Simulation summary

DFT-r2SCAN run on CdZnS2 in Pmc21, (100) surface, ending in ZnS over CdS, from the bulk band edges finished: IP = 6.4 eV